Computed values

Calculations on a Si dangling bond (backed by three O) with added H near the interface of SiO2 on Si(001) (model 4) (3.3 Å into the amorphous SiO2 from interface 1) with r²SCAN (remark: one site in one model; a lower structure may be missing; the same calculation in HSE06 missed its lab check) yield a binding energy (positive if bound) relative to interstitial H 4.5 Å into the amorphous SiO2 (Fermi level at the CBM of Si) of 3.41 eV.